Computed values

Calculations on cubic Rh3Sc (space group Pm-3m, #221) with PBEsol (remark: not checked against measurements) yield a Fermi surface area (both spin channels included) of 43.1 Å⁻², an average carrier speed at the Fermi level of 5.15 ×10⁵ m/s and a N(EF) of 0.952 states/(eV atom).